First-principles data

Compound	Symmetry	Method	Result
BiTi₄N₂S	No. 187	DFT-r2SCAN	shear elastic modulus 79.0 GPa; Young's modulus (Y) 203 GPa; Poisson's ratio 0.29; theoretical density 6.96 g/cm^3; B 156 GPa; elastic anisotropy (universal index) 0.06
Ca₆Mg₅Sn	No. 65	DFT-r2SCAN	ε2 at 0.5 eV excluding the intraband (Drude) term 73; ε2 at 0.75 eV excluding the intraband (Drude) term 27; ε2 at 1 eV excluding the intraband (Drude) term 17; ε2 at 1.25 eV excluding the intraband (Drude) term 16; ε2 at 1.5 eV excluding the intraband (Drude) term 15; ε2 at 2 eV excluding the intraband (Drude) term 12
Bi₂CoTiO₆	No. 6	r2SCAN+U	Ti 3d orbital occupancy per atom 1.9; Ti 3d-band center vs. VBM (occupied states) -3.97 eV; O 2p orbital occupancy per atom 5.0; O 2p-band center vs. VBM (occupied states) -3.37 eV
Sr₂LaNbO₆	No. 12	DFT-r2SCAN	11 component of the elastic stiffness tensor in Voigt notation 226 GPa; 12 component of the elastic stiffness tensor in Voigt notation 62.2 GPa; 13 component of the elastic stiffness tensor in Voigt notation 103 GPa; 22 component of the elastic stiffness tensor in Voigt notation 202 GPa; 23 component of the elastic stiffness tensor in Voigt notation 112 GPa; 33 component of the elastic stiffness tensor in Voigt notation 221 GPa
Ag₂CrF₈	No. 2	r2SCAN shifted to the HSE06 gap	index of refraction at 589 nm for light polarized 20° from the c-axis 4.04; refractive index n at 40° from [010] (λ = 589 nm) 3.22; 589 nm index of refraction with vibration direction approximately normal to (100) 6.72
ZrSnO₄	No. 65	DFT-r2SCAN	hole effective mass along the b axis 1.7 m₀; hole effective mass along the a axis 1.7 m₀; hole mass parallel to the c-axis 2.0 m₀
Li₄SnO₄	No. 63	DFT-r2SCAN	computed minimum direct band gap 3.40 eV; computed Eg^SOC 3.40 eV
Nb2O2(SO4)3	Pna21	DFT-r2SCAN	S–O nearest-neighbor distance 1.42 Å; Nb–O nearest-neighbor distance 1.68 Å